Calculated properties

## α-cristobalite SiO2(101) with 4.9 single silanols per nm², reaction Al-O-H* + Sn(NMe2)4 → Al-O-Sn(NMe2)3* + HNMe2 (next cycle's ligand exchange; following O-H* + AlMe3 → O-AlMe2* + CH4 and then O-AlMe2* + H2O → O-AlMe(OH)* + CH4 and then O-AlMe(OH)* + H2O → O-Al(OH)2* + CH4; the grafted Al is bonded to one O and one OH of the surface), 1.63 nm² cell
HSE06-D3(BJ)//r2SCAN+rVV10 with a ωB97M-V cluster correction results
remark: not checked against measurements; includes a rearrangement of the surface; the starting surface has a lower form
binding energy of the reactant to the surface (negative if bound): -1.66 eV

## amorphous LaAlO3, reaction Al-O + H2S → Al-SH + H-O of one molecule with one Al-O bond, at one 1.73 Å bond picked for a low transition state, with the attacked Al bonded to 4 O, and the leaving O to 2 Al and 1 La at angles of 114° and 138° to the bond, with the molecule beside it, before it reacts
r2SCAN+rVV10 results
remark: a learned potential made the glass; other bonds change too
Bader effective charge of the Al being attacked: 2.49 e
Bader charge on the leaving O atom: -1.63 e
Bader charge q of the S from the incoming molecule: -0.05 e
Bader charge on the transferred H atom: 0.04 e

## wurtzite GaN (P63mc), Li on Ga's site next to Sc on Ga's site, net spin 1 μB at charge -1 and 0 μB at charge -2
r2SCAN results
remark: this method missed its lab check
transition level ε(−1/−2) measured from the VBM: 0.69 eV
transition level ε(−1/−2) measured down from the CBM: 1.67 eV

## amorphous HfO2 on amorphous In3GaZn2O8, O atom (bonded to 1 H at 0.99 Å, 1 Zn at 2.17 Å, 1 In at 2.18 Å and 1 Hf at 2.28 Å; bonded to the added H; 0.5 Å into the amorphous In3GaZn2O8 from the interface) at an O vacancy with added 2 H (charge +2; 0.4 Å into the amorphous In3GaZn2O8 from the interface) in a stack
HSE06 results
remark: one small model of the interface
ground-state IAO charge of O: -0.86 e

## polar Pca2_1 Hf0.5Zr0.5O2(001) slab between the (110) faces of two molybdenum electrodes shorted together, 8-cation-layer film, cation-ordered, strained bcc Mo electrodes matching the film, abrupt single domain, cubic fluorite taken as zero polarization, Ta in place of Mo in the top electrode's first plane, the top interface at the tail of P
RPBE on r2SCAN+rVV10 geometries results
remark: not checked against measurements
E⊥ in the film (normal to the film plane, negative if opposing P): 1.1 MV/cm

## amorphous HfO2 between TaN(001) electrodes with 4.8 more O per nm², Ta atom (bonded to 2 O at 1.97 to 2.10 Å and 4 N at 2.00 to 2.16 Å; bonded to the added N; 0.6 Å outside the electrode's outer plane) at interstitial N (1.6 Å into the amorphous HfO2 from the electrode's outer plane) in a stack
r2SCAN ΔSCF results
remark: atoms' shifts narrowly missed their lab check; one small model of the interface; the stack has a lower, rebuilt form; includes a wider rearrangement of the stack
ΔEB(Ta 4f) relative to TaF5 vapor (solid referred to the Fermi level, vapor to the vacuum level): -11.19 eV
Ta 4f XPS chemical shift from the mean line of the electrode interior in the defect-free stack: 0.67 eV

## clean m-ZrO2 (001) surface, etch step *ZrF3 + HF(g) → *ZrF3-F + H (on 1 F) (HF splitting its H-F bond; once the site has reacted with 3 HF), 1.07 nm² supercell
r2SCAN+rVV10 results
remark: the surface is metastable, as it has a lower form
Zr-F distance at the transition state (a bond that the reaction forms): 2.49 Å
scissile F–H bond length in the transition structure: 1.01 Å

## O vacancy capturing one H in amorphous In-Al-O (In:Al = 2:1)
HSE06 (relaxed in HSE06) results
remark: a learned potential made the glass; not checked against measurements; leaves out levels buried in the valence band; some of its traps are shallow in r2SCAN, and may ionise in a larger cell
standard deviation over sites of the occupied Kohn-Sham defect level, charge -1: 0.37 eV

## In2O3 in the amorphous state, O atom (bonded to 3 In; 3.68 Å from the defect) at interstitial H (charge -1; as a hydroxyl; nearest metals In at 2.5 Å, In at 2.7 Å, In at 2.9 Å, In at 2.9 Å and In at 3.1 Å)
LAK on r2SCAN geometries results
remark: such values missed their lab check; a learned potential made the glass; the structure isn't a minimum in HSE06; it may ionize in a larger cell; metals trap two of the electrons, and in HSE06 such forms are almost never as stable as charge +1
¹⁷O C_Q: 5.14 MHz

## corundum (alumina), yttrium–gallium complex (Y_Al–Ga_Al), lowest-energy structure taken separately for each charge
r2SCAN results
remark: the supercell may bias an open shell's anisotropy; not checked against measurements
minimum eigenvalue of the elastic dipole tensor P(q = +1), electron chemical potential at the VBM (positive for a defect that expands the host): 25.1 eV
middle principal elastic dipole moment at charge +1, Fermi level at VBM (sign convention: positive expands the crystal): 26.0 eV
largest elastic dipole eigenvalue at charge +1, Fermi energy at the valence-band maximum (positive if the lattice expands): 29.5 eV

## amorphous phase of InGaZnO4 (3 K/ps quench), hydroxyl's O at interstitial H (charge +1)
LAK ΔSCF on r2SCAN geometries results
remark: a learned potential made the glass; some sites include a lasting rearrangement of the glass
1σ spread of the O 1s core-level binding-energy shift over 33 sites: 0.30 eV

## orthorhombic-phase (100) Hf0.5Zr0.5O2 on top of a-SiO2, Zr atom (bonded to 6 O at 2.13 to 2.74 Å; 1.7 Å from the defect's centre; 3.8 Å into the orthorhombic Hf0.5Zr0.5O2 from the interface) at an O vacancy (charge -2; 3.0 Å into the orthorhombic Hf0.5Zr0.5O2 from the interface) in a stack
PBEsol ΔSCF on HSE06 geometries results
remark: atoms' shifts narrowly missed their lab check; one small model of the interface; the alloy is an ordered stand-in
Zr 3d core-level binding-energy shift relative to the mean line inside the defect-free orthorhombic Hf0.5Zr0.5O2: -1.88 eV
initial-state ΔEB of Zr 3d relative to the mean line in orthorhombic Hf0.5Zr0.5O2 without the defect: -0.92 eV
final-state contribution to the Zr 3d core-level shift relative to the average line inside defect-free orthorhombic Hf0.5Zr0.5O2: -0.96 eV

## ligand dissociation over Al-terminated NiAl(100) (*Ni(CH3N(CH3)CH2CHN(CH3)CH3) → *Ni + *CH3N(CH3)CH2CHN(CH3)CH3)
harmonic transition-state theory on rev-vdW-DF2 results
remark: this method missed its lab check on barriers
log10(kf/s⁻¹) at 200 °C: -0.2
log10(kf/s⁻¹) at 300 °C: 2.0
log10(kf/s⁻¹) at 400 °C: 3.6
log10 of the reverse rate constant in s⁻¹ at 300 °C, per site at unit coverages: 2.5

## titanium carbide (Fm-3m), Cd_i diffusion
optB86b-vdW on r2SCAN geometries results
remark: not checked against measurements
migration barrier in all three dimensions: 4.45 eV
formation energy of the highest transition state for Cd migration, referenced to bulk Cd: 12.72 eV
E_int − E_min, with E_int for the true interstitial and E_min for the lowest-energy form, on a host site: 3.68 eV
interstitial migration energy Em along a path that never takes a substitutional site: 0.97 eV

## a single B adatom on Au(111)
r2SCAN+rVV10 results
nearest Au neighbor distance at the minimum-energy binding site: 2.01 Å
height above the topmost atom of the clean surface at the most stable adsorption site: 0.78 Å
Bader charge at the most stable site: 0.71 e
absolute Hirshfeld spin moment of the adatom at its most stable site: 0.00 Bohr magnetons

## tantalum trialuminide (I4/mmm), D0₂₂ lattice compressed along [110] under uniaxial stress, transverse and shear stresses relaxed
r2SCAN results
remark: past the first instability in r2SCAN
ε_trans along [001] at ε_axial = −26%: 4.5 %
ε_trans along [001] at ε_axial = −28%: 4.9 %
ε_trans along [001] at ε_axial = −30%: 5.5 %